DFT results

According to HISS, an O vacancy with 2 N in place of 2 O beside it near the interface of orthorhombic HfO2(100) on amorphous SiO2 (0.7 Å into the orthorhombic HfO2 from interface 1) (remark: one site in one model; the defect moves or rebonds away from this site; includes a wider rearrangement of the stack; the same calculation in HSE06 missed its lab check) has a CTL (0/-2) relative to the o-HfO<sub>2</sub> VBM of 6.24 eV.